Simulation summary

1. Al4Sb3As (#215), Cr_{i} center, ordered phase of the alloy: r²SCAN+rVV10 with HSE06 band edges (remark: a lower state may be missing; a charge may not be stable) ZPL (e⁻ capture at q = +2) 1.19 eV, relaxation energy for electron capture in charge state +2 0.12 eV, average phonon energy for electron capture in charge state +2 26 meV, lower bound to the Huang-Rhys S factor for electron capture at a centre in charge state +2 4.5, classical nonradiative multiphonon (NMP) barrier for electron capture in charge state +2 2.43 eV, luminescence band width at 300 K for capture of an electron by the defect with charge +2 0.19 eV
2. GaAl7N8 (#8), Li_{Ga} center, ordered phase of the alloy: r²SCAN with HSE06 band edges + a polaron self-interaction correction ZPL (e⁻ capture at q = -1) 3.07 eV, relaxation energy for electron capture in charge state -1 0.74 eV, average phonon energy for electron capture in charge state -1 76 meV, lower bound to the Huang-Rhys S factor for electron capture at a centre in charge state -1 9.8, classical nonradiative multiphonon (NMP) barrier for electron capture in charge state -1 1.83 eV, luminescence band width at 300 K for capture of an electron by the defect with charge -1 0.59 eV
3. Al2SbAs (P-4m2), Mo on Al's site, an ordered alloy: r²SCAN+rVV10 with HSE06 band edges ZPL position for hole capture by a center of charge 0 0.70 eV, structural relaxation energy after a defect of charge 0 captures a hole 0.23 eV, ⟨ħω⟩ (h⁺ capture, initial q = 0) 24 meV, lower bound on the HR factor for hole capture at charge 0 9.5, classical nonradiative hole-trapping barrier (defect charge 0 before capture) 0.24 eV, photoluminescence linewidth at 300 K for recombination of a valence-band hole with the defect in charge state 0 0.26 eV
4. MgZn3Se4 (P-43m), interstitial Ni, an ordered alloy: DD-RSH-CAM (remark: a lower state may be missing; this method missed its lab check on levels) ZPL (e⁻ capture at q = +2) 1.81 eV, relaxation energy for electron capture in charge state +2 0.39 eV, PL band maximum ħω_max for radiative capture of a CBM electron in charge state +2 1.42 eV, luminescence band width at 300 K for capture of an electron by the defect with charge +2 0.35 eV
5. Ga7AlAs8 (#216), Sb_{Ga} center, alloy with ordered site occupancy, 4a crystallographic site with 4 adjacent arsenic atoms, 2.46 Å away on average: DFT-HSE06 ZPL position for hole capture by a center of charge +1 0.85 eV, structural relaxation energy after a defect of charge +1 captures a hole 0.20 eV, ⟨ħω⟩ (h⁺ capture, initial q = +1) 23 meV, lower bound on the HR factor for hole capture at charge +1 8.9, classical nonradiative hole-trapping barrier (defect charge +1 before capture) 0.51 eV, peak photon energy emitted if hole capture by the +1 charge state is radiative 0.64 eV
6. bixbyite Dy2O3, substitutional rhodium impurity at the dysprosium site, 8a site, CN = 6 (O), d_avg = 2.28 Å: DD-RSH-CAM ZPL (e⁻ capture at q = +1) 4.21 eV, relaxation energy for electron capture in charge state +1 0.95 eV, average phonon energy for electron capture in charge state +1 72 meV, lower bound to the Huang-Rhys S factor for electron capture at a centre in charge state +1 13.2, classical nonradiative multiphonon (NMP) barrier for electron capture in charge state +1 2.78 eV, PL band maximum ħω_max for radiative capture of a CBM electron in charge state +1 3.26 eV
7. Mg3CdTe4 (#215), Ir_{Cd} center, ordered phase of the alloy: r²SCAN+rVV10 with HSE06 band edges ZPL (e⁻ capture at q = +1) 1.95 eV, relaxation energy for electron capture in charge state +1 0.38 eV, average phonon energy for electron capture in charge state +1 21 meV, lower bound to the Huang-Rhys S factor for electron capture at a centre in charge state +1 18.0, classical nonradiative multiphonon (NMP) barrier for electron capture in charge state +1 1.62 eV, luminescence band width at 300 K for capture of an electron by the defect with charge +1 0.34 eV
8. Si2CN4 (Aea2), Pd on C's site: DFT-HSE06 ZPL (e⁻ capture at q = 0) 2.94 eV, relaxation energy for electron capture in charge state 0 0.99 eV, PL band maximum ħω_max for radiative capture of a CBM electron in charge state 0 1.95 eV, luminescence band width at 300 K for capture of an electron by the defect with charge 0 0.68 eV
9. zinc-blende AlP (F-43m), Nb on Al's site: DFT-HSE06 ZPL (e⁻ capture at q = +1) 1.28 eV, relaxation energy for electron capture in charge state +1 0.18 eV, average phonon energy for electron capture in charge state +1 46 meV, lower bound to the Huang-Rhys S factor for electron capture at a centre in charge state +1 3.9, classical nonradiative multiphonon (NMP) barrier for electron capture in charge state +1 1.68 eV, PL band maximum ħω_max for radiative capture of a CBM electron in charge state +1 1.10 eV
10. zircon (ZrSiO4), Ce_{Zr} center: r²SCAN with HSE06 band edges (remark: may be too deep; not checked against measurements) ZPL position for hole capture by a center of charge -1 4.09 eV, structural relaxation energy after a defect of charge -1 captures a hole 0.87 eV, ⟨ħω⟩ (h⁺ capture, initial q = -1) 88 meV, lower bound on the HR factor for hole capture at charge -1 9.9, classical nonradiative hole-trapping barrier (defect charge -1 before capture) 2.97 eV, photoluminescence linewidth at 300 K for recombination of a valence-band hole with the defect in charge state -1 0.67 eV
11. InAlP2 (P-4m2), Re on In's site: DD-RSH-CAM ZPL (e⁻ capture at q = +1) 1.53 eV, relaxation energy for electron capture in charge state +1 0.10 eV, PL band maximum ħω_max for radiative capture of a CBM electron in charge state +1 1.43 eV, luminescence band width at 300 K for capture of an electron by the defect with charge +1 0.17 eV
12. ScAl7N8 (#8), Pd_{i} center, ordered phase of the alloy: DFT-HSE06 (remark: a lower state may be missing; not converged with the cell's size; this method missed its lab check on levels) ZPL (e⁻ capture at q = +1) 3.62 eV, relaxation energy for electron capture in charge state +1 0.78 eV, average phonon energy for electron capture in charge state +1 71 meV, classical nonradiative multiphonon (NMP) barrier for electron capture in charge state +1 2.59 eV, PL band maximum ħω_max for radiative capture of a CBM electron in charge state +1 2.84 eV, luminescence band width at 300 K for capture of an electron by the defect with charge +1 0.59 eV
13. MgZnSe2 (#115), B_{Se} center, ordered phase of the alloy: r²SCAN+rVV10 with HSE06 band edges ZPL position for hole capture by a center of charge -1 1.47 eV, structural relaxation energy after a defect of charge -1 captures a hole 0.48 eV, ⟨ħω⟩ (h⁺ capture, initial q = -1) 34 meV, lower bound on the HR factor for hole capture at charge -1 14.1, classical nonradiative hole-trapping barrier (defect charge -1 before capture) 0.50 eV, photoluminescence linewidth at 300 K for recombination of a valence-band hole with the defect in charge state -1 0.40 eV
14. CaF2 (Fm-3m), P on F's site: DFT-HSE06 ZPL position for hole capture by a center of charge +1 4.95 eV, structural relaxation energy after a defect of charge +1 captures a hole 2.81 eV, ⟨ħω⟩ (h⁺ capture, initial q = +1) 34 meV, lower bound on the HR factor for hole capture at charge +1 83.2, classical nonradiative hole-trapping barrier (defect charge +1 before capture) 0.41 eV, peak photon energy emitted if hole capture by the +1 charge state is radiative 2.14 eV
15. InAl3P4 (P-43m), W on Al's site, an ordered alloy: r²SCAN with HSE06 band edges ZPL position for hole capture by a center of charge 0 1.57 eV, structural relaxation energy after a defect of charge 0 captures a hole 0.18 eV, ⟨ħω⟩ (h⁺ capture, initial q = 0) 40 meV, lower bound on the HR factor for hole capture at charge 0 4.4, classical nonradiative hole-trapping barrier (defect charge 0 before capture) 2.76 eV, photoluminescence linewidth at 300 K for recombination of a valence-band hole with the defect in charge state 0 0.25 eV
16. hafnium zirconate (#4), Pd_{Zr} center, ordered phase of the alloy: DD-RSH-CAM ZPL (e⁻ capture at q = -1) 3.79 eV, relaxation energy for electron capture in charge state -1 1.47 eV, average phonon energy for electron capture in charge state -1 73 meV, lower bound to the Huang-Rhys S factor for electron capture at a centre in charge state -1 20.0, classical nonradiative multiphonon (NMP) barrier for electron capture in charge state -1 0.92 eV, PL band maximum ħω_max for radiative capture of a CBM electron in charge state -1 2.32 eV
17. trigonal lithium metaniobate, Rh_{Li} center: DFT-HSE06 ZPL (e⁻ capture at q = +3) 3.54 eV, relaxation energy for electron capture in charge state +3 0.85 eV, average phonon energy for electron capture in charge state +3 74 meV, lower bound to the Huang-Rhys S factor for electron capture at a centre in charge state +3 11.5, classical nonradiative multiphonon (NMP) barrier for electron capture in charge state +3 2.12 eV, PL band maximum ħω_max for radiative capture of a CBM electron in charge state +3 2.69 eV
18. rutile MgF2 (P42/mnm), Nb on Mg's site: DFT-HSE06 ZPL (e⁻ capture at q = +2) 5.32 eV, relaxation energy for electron capture in charge state +2 1.70 eV, average phonon energy for electron capture in charge state +2 73 meV, lower bound to the Huang-Rhys S factor for electron capture at a centre in charge state +2 23.3, classical nonradiative multiphonon (NMP) barrier for electron capture in charge state +2 1.93 eV, PL band maximum ħω_max for radiative capture of a CBM electron in charge state +2 3.62 eV
19. tetragonal PbTiO3 (P4mm), interstitial Pd: DFT-HSE06 (remark: a lower state may be missing; a charge may not be stable; this method missed its lab check on levels) ZPL position for hole capture by a center of charge +1 2.10 eV, structural relaxation energy after a defect of charge +1 captures a hole 1.16 eV, ⟨ħω⟩ (h⁺ capture, initial q = +1) 62 meV, lower bound on the HR factor for hole capture at charge +1 18.7, classical nonradiative hole-trapping barrier (defect charge +1 before capture) 0.19 eV, peak photon energy emitted if hole capture by the +1 charge state is radiative 0.94 eV
20. InAl7N8 (Cm), Re on Al's site, an ordered alloy, on the 4b site with 4 N neighbours at a mean 1.90 Å: DD-RSH-CAM ZPL position for hole capture by a center of charge +1 2.73 eV, structural relaxation energy after a defect of charge +1 captures a hole 0.70 eV, ⟨ħω⟩ (h⁺ capture, initial q = +1) 78 meV, lower bound on the HR factor for hole capture at charge +1 9.0, classical nonradiative hole-trapping barrier (defect charge +1 before capture) 1.46 eV, peak photon energy emitted if hole capture by the +1 charge state is radiative 2.03 eV
21. tungstic oxide (#14), Pt_{i} center: DFT-HSE06 (remark: a lower state may be missing; a charge may not be stable; the carriers may be the host's own; this method missed its lab check on levels) ZPL (e⁻ capture at q = +5) 2.71 eV, relaxation energy for electron capture in charge state +5 0.98 eV, average phonon energy for electron capture in charge state +5 47 meV, classical nonradiative multiphonon (NMP) barrier for electron capture in charge state +5 0.77 eV, PL band maximum ħω_max for radiative capture of a CBM electron in charge state +5 1.73 eV, luminescence band width at 300 K for capture of an electron by the defect with charge +5 0.59 eV
22. rhombohedral BaTiO3 (R3m), Nb on Ba's site: r²SCAN with HSE06 band edges ZPL position for hole capture by a center of charge +2 2.47 eV, structural relaxation energy after a defect of charge +2 captures a hole 0.93 eV, ⟨ħω⟩ (h⁺ capture, initial q = +2) 67 meV, lower bound on the HR factor for hole capture at charge +2 13.8, classical nonradiative hole-trapping barrier (defect charge +2 before capture) 0.64 eV, photoluminescence linewidth at 300 K for recombination of a valence-band hole with the defect in charge state +2 0.63 eV
23. InAl3As4 (#215), Au_{Al} center, ordered phase of the alloy: DD-RSH-CAM ZPL position for hole capture by a center of charge -2 1.19 eV, structural relaxation energy after a defect of charge -2 captures a hole 0.17 eV, ⟨ħω⟩ (h⁺ capture, initial q = -2) 24 meV, lower bound on the HR factor for hole capture at charge -2 6.8, classical nonradiative hole-trapping barrier (defect charge -2 before capture) 1.59 eV, peak photon energy emitted if hole capture by the -2 charge state is radiative 1.02 eV
24. tetragonal germanium oxide, Sr_{Ge} center: r²SCAN with HSE06 band edges + a polaron self-interaction correction ZPL (e⁻ capture at q = -1) 2.16 eV, relaxation energy for electron capture in charge state -1 1.37 eV, average phonon energy for electron capture in charge state -1 69 meV, lower bound to the Huang-Rhys S factor for electron capture at a centre in charge state -1 20.0, classical nonradiative multiphonon (NMP) barrier for electron capture in charge state -1 0.11 eV, luminescence band width at 300 K for capture of an electron by the defect with charge -1 0.78 eV
25. tetraboron carbide (#8), Cl_{C} center, lattice site of multiplicity 2 and Wyckoff letter a, bonded to 4 B, bond lengths averaging 1.56 Å: DFT-HSE06 ZPL (e⁻ capture at q = +3) 1.99 eV, relaxation energy for electron capture in charge state +3 0.20 eV, average phonon energy for electron capture in charge state +3 80 meV, lower bound to the Huang-Rhys S factor for electron capture at a centre in charge state +3 2.5, classical nonradiative multiphonon (NMP) barrier for electron capture in charge state +3 4.05 eV, PL band maximum ħω_max for radiative capture of a CBM electron in charge state +3 1.79 eV
26. Al8SbAs7 (#216), Sn_{As} center, ordered-alloy host, Wyckoff position 24g, coordinated by 4 Al atoms (mean bond length 2.47 Å): DD-RSH-CAM (remark: this method missed its lab check on levels) ZPL (e⁻ capture at q = 0) 0.94 eV, relaxation energy for electron capture in charge state 0 0.28 eV, average phonon energy for electron capture in charge state 0 36 meV, lower bound to the Huang-Rhys S factor for electron capture at a centre in charge state 0 7.9, classical nonradiative multiphonon (NMP) barrier for electron capture in charge state 0 0.39 eV, PL band maximum ħω_max for radiative capture of a CBM electron in charge state 0 0.66 eV
27. ordered inverse spinel Zn2SnO4 (P4_122), K replacing Zn, Wyckoff 4c, CN = 4 (O), d_avg = 1.99 Å: r²SCAN with HSE06 band edges + a polaron self-interaction correction (remark: this method missed its lab check on levels) ZPL (e⁻ capture at q = 0) 2.21 eV, relaxation energy for electron capture in charge state 0 0.71 eV, average phonon energy for electron capture in charge state 0 67 meV, lower bound to the Huang-Rhys S factor for electron capture at a centre in charge state 0 10.6, classical nonradiative multiphonon (NMP) barrier for electron capture in charge state 0 0.79 eV, luminescence band width at 300 K for capture of an electron by the defect with charge 0 0.55 eV
28. zinc-blende GeSi (F-43m), Li on Si's site: DFT-HSE06 (remark: may be too deep) ZPL position for hole capture by a center of charge -2 0.68 eV
29. lead zirconate titanate 50/50 (#160), Ag_{Pb} center, lattice site of multiplicity 3 and Wyckoff letter a, bonded to 9 O, bond lengths averaging 2.77 Å: r²SCAN with HSE06 band edges + a polaron self-interaction correction (remark: a charge may not be stable; this method missed its lab check on levels) ZPL (e⁻ capture at q = 0) 3.05 eV, relaxation energy for electron capture in charge state 0 1.12 eV, average phonon energy for electron capture in charge state 0 47 meV, classical nonradiative multiphonon (NMP) barrier for electron capture in charge state 0 0.83 eV, luminescence band width at 300 K for capture of an electron by the defect with charge 0 0.64 eV
30. GaAl3P4 (#215), Sb_{Al} center, ordered phase of the alloy: DD-RSH-CAM ZPL position for hole capture by a center of charge +1 1.41 eV, structural relaxation energy after a defect of charge +1 captures a hole 0.28 eV, ⟨ħω⟩ (h⁺ capture, initial q = +1) 40 meV, lower bound on the HR factor for hole capture at charge +1 7.0, classical nonradiative hole-trapping barrier (defect charge +1 before capture) 1.15 eV, peak photon energy emitted if hole capture by the +1 charge state is radiative 1.13 eV
31. α-germanium(II) selenide, N_{i} center: r²SCAN+rVV10 with HSE06 band edges (remark: a lower state may be missing) ZPL position for hole capture by a center of charge -3 1.07 eV
32. LiNbO3-type lithium metatantalate, Cu_{Ta} center: DD-RSH-CAM (remark: this method missed its lab check on levels) ZPL (e⁻ capture at q = -2) 3.95 eV, relaxation energy for electron capture in charge state -2 1.29 eV, average phonon energy for electron capture in charge state -2 90 meV, lower bound to the Huang-Rhys S factor for electron capture at a centre in charge state -2 14.3, classical nonradiative multiphonon (NMP) barrier for electron capture in charge state -2 1.36 eV, PL band maximum ħω_max for radiative capture of a CBM electron in charge state -2 2.66 eV